Computed values

At the ωB97M-V//ωB97X-D3(BJ) level, the gas-phase reaction SnH(CF3)⁻ → SnH + CF3⁻ (remark: not checked against measurements) shows a dissociation energy at 0 K of 2.29 eV.
According to ωB97M-V//ωB97X-D3(BJ), the gas-phase reaction Co(CO)2(NO)⁻ → Co(CO)2 + NO⁻ (remark: not checked against measurements; the double hybrid and the other functionals disagree; spin-contaminated) has a dissociation energy at 0 K of 2.96 eV.
At the ωB97M-V//ωB97X-D3(BJ) level, the dissociation of Se(NH2)⁺ into Se and NH2⁺ in the gas phase (remark: not checked against measurements; spin-contaminated) shows a dissociation energy at 0 K of 5.32 eV.
According to ωB97M-V//ωB97X-D3(BJ), the gas-phase dissociation SiH2(nPr)⁺ → SiH(nPr) + H⁺ (remark: not checked against measurements) has a dissociation energy at 0 K of 9.40 eV.
At the ωB97M-V//ωB97X-D3(BJ) level, anion dissociation (ZrFCl2⁻ → ZrFCl⁻ + Cl, gas phase) (remark: not checked against measurements; a ground state's spin is unsure) shows a dissociation energy at 0 K of 5.31 eV.
At the ωB97M-V//ωB97X-D3(BJ) level, the unimolecular decomposition SnF2(OH)2⁻ → F⁻ + SnF(OH)2 in vacuum (remark: not checked against measurements) shows a dissociation energy at 0 K of 3.11 eV.
According to ωB97M-V//ωB97X-D3(BJ), the gas-phase dissociation TiCl3(NHtBu)⁻ → TiCl2(NHtBu) + Cl⁻ (remark: not checked against measurements) has a dissociation energy at 0 K of 2.73 eV.
At the ωB97M-V//ωB97X-D3(BJ) level, the gas-phase dissociation HiPr-fmd⁺ → CH3CHNHCHNCH(CH3)2 + CH3⁺ (parent molecule: N,N'-diisopropylformamidine) (remark: not checked against measurements) shows a dissociation energy at 0 K of 5.34 eV.
According to ωB97M-V//ωB97X-D3(BJ), the gas-phase dissociation HfMeF2⁺ → HfMeF⁺ + F (remark: not checked against measurements) has a dissociation energy at 0 K of 6.48 eV.
At the ωB97M-V//ωB97X-D3(BJ) level, the gas-phase dissociation MoCp2(NH2)2⁻ → MoCp2(NH2)⁻ + NH2 (remark: not checked against measurements; a ground state's spin is unsure) shows a dissociation energy at 0 K of 1.97 eV.
At the ωB97M-V//ωB97X-D3(BJ) level, the reaction HfCl3(NSi2H6)⁺(g) → HfCl3⁺(g) + NSi2H6(g) (remark: not checked against measurements) shows a dissociation energy at 0 K of 3.27 eV.
At the ωB97M-V//ωB97X-D3(BJ) level, the gas-phase dissociation SnMe2Et⁻ → SnMe2 + C2H5⁻ (remark: not checked against measurements) shows a dissociation energy at 0 K of 3.30 eV.
At the ωB97M-V//ωB97X-D3(BJ) level, the gas-phase dissociation CFBrI⁺ → CFI + Br⁺ (remark: not checked against measurements) shows a dissociation energy at 0 K of 5.90 eV.
At the ωB97M-V//ωB97X-D3(BJ) level, the gas-phase H-loss channel [SiHClBr2]⁺ → [SiClBr2]⁺ + H (remark: not checked against measurements) shows a dissociation energy at 0 K of 1.03 eV.
At the ωB97M-V//ωB97X-D3(BJ) level, the gas-phase dissociation MoF5⁺ → MoF4 + F⁺ (remark: not checked against measurements) shows a dissociation energy at 0 K of 11.15 eV.
At the ωB97M-V//ωB97X-D3(BJ) level, the neutral loss of H from rearranged gaseous TiH2Cl⁺ yielding the fragment ion TiHCl⁺ (remark: not checked against measurements) shows a dissociation energy at 0 K of 2.90 eV.
At the ωB97M-V//ωB97X-D3(BJ) level, the gas-phase dissociation AuCl(PMe3)⁻ (in loosely held pieces) → Au(PMe3) + Cl⁻ (remark: not checked against measurements; the ion is at best metastable; a dipole-bound anion wouldn't show in this basis) shows a dissociation energy at 0 K of 0.56 eV.
According to ωB97M-V//ωB97X-D3(BJ), the reaction SF4Cl⁺(g) → SF4(g) + Cl⁺(g) (remark: not checked against measurements) has a dissociation energy at 0 K of 3.87 eV.
According to ωB97M-V//ωB97X-D3(BJ), the gas-phase dissociation GaH2(OiPr)⁻ → GaH2⁻ + OiPr (remark: not checked against measurements) has a dissociation energy at 0 K of 3.10 eV.
At the ωB97M-V//ωB97X-D3(BJ) level, the gas-phase dissociation InMe(NMe3)⁺ → InMe + NMe3⁺ (remark: not checked against measurements) shows a dissociation energy at 0 K of 1.78 eV.
According to ωB97M-V//ωB97X-D3(BJ), the gas-phase dissociation BMe2(OSiH3)⁺ → BMe(OSiH3)⁺ + CH3 (remark: not checked against measurements) has a dissociation energy at 0 K of 0.37 eV.
According to ωB97M-V//ωB97X-D3(BJ), the splitting of TeBr(NH2)⁺ in vacuum into neutral TeBr and the NH2 cation (remark: not checked against measurements) has a dissociation energy at 0 K of 5.12 eV.
According to ωB97M-V//ωB97X-D3(BJ), the gas-phase dissociation n-Si4H10⁺ → SiH3SiHSiH2SiH3 + H⁺ (parent molecule: tetrasilane) (remark: not checked against measurements) has a dissociation energy at 0 K of 8.37 eV.
According to ωB97M-V//ωB97X-D3(BJ), the gas-phase dissociation Si(NCO)2⁻ → Si(NCO) + NCO⁻ (remark: not checked against measurements) has a dissociation energy at 0 K of 2.41 eV.